First-principles data

formula & symmetry & case & functional & remark & result & observed \\
\hline
Ni3Sn-type InNi3 & - & uniaxial strain ∥ [0001]: -0.8% & DFT-r2SCAN & - & lattice parameter a 5.301 angstrom; unit cell dimension c 4.151 angstrom; crystal density 9.564 g cm⁻³; mean nearest-neighbour distance 2.517 angstrom; minimum distance from Ni to its nearest neighbors 2.476 angstrom; maximum first-shell Ni–neighbour separation r_max 2.824 angstrom & unstrained InNi3 (Ni3Sn type, P63/mmc): a = 5.32 Å \\
Ca3O9Ti2Zr & P-3m1, no. 164 & - & TASK & - & orientationally averaged effective hole mass (harmonic average) 1.634 mₑ & - \\
AlIrLiNb & F-43m, no. 216 & - & DFT-PBEsol & - & polycrystalline shear modulus in the Voigt-Reuss-Hill approximation 98.86 GPa; E_Hill 250.8 GPa; elastic constant C11 263.5 GPa; elastic constant C12 139.2 GPa; elastic constant C44 134.9 GPa; ν (Hill average) 0.269 & - \\
AlO6Sr2Ta & P4/mmm, no. 123 & initial space group P4/mmm, form 2 & DFT-r2SCAN & - & enthalpy of formation -3.35 eV atom⁻¹ & - \\
ScPtAg2 & P4/mmm & - & DFT-PBEsol & - & calculated E_g 0.00 eV & - \\
PdInF6 & P21/c & - & PET-MAD-S 1.6 (machine-learned potential) & - & polycrystalline shear modulus in the Voigt-Reuss-Hill approximation 22.51 GPa; E_Hill 54.99 GPa; highest phonon frequency at q = 0 for the cell used in the calculation 575.2 1/cm; energy relative to the ordered P-1 structure -68.83 meV/atom; ν (Hill average) 0.221; v_L (polycrystal) 3.502 km/s & - \\
PbGe2Si5 & Pmm2 & at 4 GPa & r2SCAN+rVV10 & - & power reflection coefficient at 589 nm 42.67 %; refractive index at 193 nm 0.970; k (193 nm) 2.760 & - \\
Al2Ir3Ta & P4/mmm, no. 123 & P = 5 GPa & DFT-HSE06 & - & atomic volume 13.8 Å³ per atom & - \\
Cu5S4Te & I-4 & - & DFT-r2SCAN & - & atomic volume 18.5 Å³ per atom & - \\
Ca2O6TiZr & P4/mmm, no. 123 & - & DD-r2SCANH & - & strong-absorption onset (α = 10 μm⁻¹) 5.187 eV; power reflection coefficient at 589 nm 12.04 %; refractive index at 589 nm 2.063; k (589 nm) 0.000; refractive index at 193 nm 2.296; k (193 nm) 1.221 & - \\
Rh3Zn2 & R-3m, no. 166 & - & DFT-PBEsol & - & enthalpy of formation -0.08 eV atom⁻¹ & - \\
In7Pd3 & Im-3m, no. 229 & uniaxial strain ∥ [001]: -1.2% & DFT-PBEsol & - & atomic volume 20.9 Å³ per atom & - \\
AlC2TeTi4 & P-6m2, no. 187 & - & PET-OMAD-S (machine-learned potential) & without LO-TO splitting & highest Γ-point phonon frequency 607 1/cm & - \\
C12H10Cl2HgN2O4 & P-1, no. 2 & - & r2SCAN+D3(BJ) & - & effective mass of electrons 5.36 mₑ & - \\
SnSi4O9 & C2 & at 3 GPa & MGGAC & doubtful & orientationally averaged effective hole mass (harmonic average) 2.472 mₑ & - \\
CdHgZn2Te4 & Aem2 & Cm order with 62% unlike pairs & DFT-HSE06 & - & crystal density 6.190 g cm⁻³; mean nearest-neighbour distance 2.705 angstrom; lattice parameter a 8.991 angstrom; b 8.986 angstrom; unit cell dimension c 12.67 angstrom & - \\